First-principles data

[transition-state theory on PBEsol] isolated Mo adatom on one Ru layer pseudomorphic with Cu(111) (remark: not checked against measurements; a lower route may have been missed; the adatom is partly embedded, or the surface buckles under it; the added element's arrangement is assumed; the prefactor is assumed, and may be tenfold off): adatom hop rate per path along the easy diffusion direction at 25 °C = 220 s⁻¹, adatom hop rate per path along the easy diffusion direction at 100 °C = 35000 s⁻¹, adatom hop rate per path along the easy diffusion direction at 250 °C = 1.2e+07 s⁻¹, adatom hop rate per path along the easy diffusion direction at 400 °C = 3.3e+08 s⁻¹
[transition-state theory on PBEsol with r2SCAN+rVV10's prefactor] single Ru adatom on Ru(0001) with a 3:1 Ru:Ti mixed surface layer (remark: not checked against measurements; the added element's arrangement is assumed): adatom hop rate per path along the easy diffusion direction at 25 °C = 1.7 s⁻¹, adatom hop rate per path along the easy diffusion direction at 100 °C = 510 s⁻¹, adatom hop rate per path along the easy diffusion direction at 250 °C = 350000 s⁻¹, adatom hop rate per path along the easy diffusion direction at 400 °C = 1.3e+07 s⁻¹